1. BaSn2Te3(11-20) surface (space group P-3m1), 9.2 Å thick: r2SCAN electron affinity 2.8 eV
2. RhPt3Al4 (space group R3), Zn substituting for Pt, 1 in 12: r2SCAN+SOC (remark: doubtful: it includes the strain energy of another functional's geometry) substitution energy 1.2 eV
3. Ag2Pd5(001) surface (space group C2/c), 3.6 Å thick: r2SCAN+SOC theoretical band gap 0.0 eV
4. Ge7Si7Sn2 (space group Pm), Sn-site Pb (Pb_Sn) (next to 3 Ge and 1 Si), substituted fraction x = 1/4: SevenNet-0 (machine-learned potential) substitution energy 0.8 eV
5. Ge2RuZr2 (space group P4/mbm), neutral Ru self-interstitial (Ru_i), 30-atom simulation cell, with respect to the elemental phases: PET-MAD-S 1.6 (machine-learned potential) defect formation energy 0.6 eV
6. NpS2 (space group P4/nmm), S-site Sb (Sb_S) (5-fold site), 6.25% Sb doping: rev-vdW-DF2 density of states within about 0.4 eV of the Fermi level 1.926 states/eV per atom, spin polarisation near the Fermi level 81.45 %, net spin moment of the cell 26.63 μB, largest spin moment on one atom 3.501 μB
7. Zr5BN4 (space group I4/m), Ti substituting for Zr (next to 1 B and 5 N), 1 in 15: r2SCAN substitution energy 0.5 eV
8. SrFeO2Cl (space group C2/m), (110) surface, 10.8 Å film: HSE12s (remark: not the ground state) net moment 1.0 μB per atom
9. Bi2Cd8CsP4Rb (space group C2/m): optPBE-vdW density of states within about 0.4 eV of the Fermi level 0.133 states/eV per atom
10. BaInRh2 (space group R-3m): SevenNet-l3i5 (machine-learned potential) volume 26 Å³ per atom
11. C3Ti5V (space group Cmmm), vanadium-site Hf (Hf_V), substituted fraction x = 1/4: r2SCAN density of states within about 0.4 eV of the Fermi level 0.595 states/eV per atom
12. Ag3Au8Sr (space group Cm), Ag-site Li (Li_Ag) (next to 4 Ag and 12 Au), 11.1% Li doping: PBEsol density of states within about 0.4 eV of the Fermi level 0.240 states/eV per atom
13. Ca4CuGa (space group I422): HSE06 density of states within about 0.4 eV of the Fermi level 0.693 states/eV per atom
14. TaW2 (space group I4/mmm): HSE06 density of states within about 0.4 eV of the Fermi level 0.388 states/eV per atom
15. GeSn (space group R-3m), Sn-site Al (Al_Sn) (next to 4 Ge), substituted fraction x = 1/16: rev-vdW-DF2 substitution energy -0.2 eV
16. Rh2ScSi (space group I4/mmm): PET-OMAD-S (machine-learned potential) volume 14 Å³ per atom